| Crystal | Case | Theory | Remark | Result |
|---|---|---|---|---|
| a-InGaZnO$_4$ | In atom (neighbours O at 2.11, 2.15, 2.21 and 2.37 Å; H at 1.73 Å; nearest metal Zn at 3.06 Å; 1.73 Å from the defect) at interstitial H (charge -1; as H on metal; nearest metals In at 1.7 Å, Ga at 2.4 Å, In at 2.6 Å, In at 3.1 Å and In at 3.2 Å) | r²SCAN | such values missed their lab check, which had only other elements; a learned potential made the glass; usually not the lowest form at this charge | indium-115 quadrupolar coupling C_Q -340 MHz; asymmetry parameter of the nuclear quadrupole interaction 0.60 |
| a-In$_2$O$_3$ | In atom (bonded to 6 O at 2.07 to 2.47 Å), non-defective cell, melt-quench realization 4 | r2SCAN with semicore states | such values missed their lab check, which had only other elements; a learned potential made the glass | indium-115 quadrupolar coupling C_Q -309 MHz |
| a-In–Ga–Zn–O with cation ratio In:Ga:Zn = 1:4:1 | In atom (bonded to 6 O; 3.98 Å from the defect) at an O vacancy (charge 0; the missing O was bonded to 1 In and 2 Ga; nearest metals Ga at 1.3 Å, Ga at 1.6 Å, In at 2.2 Å, In at 3.4 Å and Ga at 3.4 Å) | HSE06 on r2SCAN geometries | such values missed their lab check, which had only other elements; a learned potential made the glass | indium-115 quadrupolar coupling C_Q -148 MHz |
| a-In–Ga–Zn–O with cation ratio In:Ga:Zn = 5:1:3 | In atom (bonded to 4 O at 2.03 to 2.12 Å), non-defective cell, melt-quench realization 2 | HSE06 on r2SCAN geometries | such values missed their lab check, which had only other elements; a learned potential made the glass | indium-115 quadrupolar coupling C_Q -287 MHz |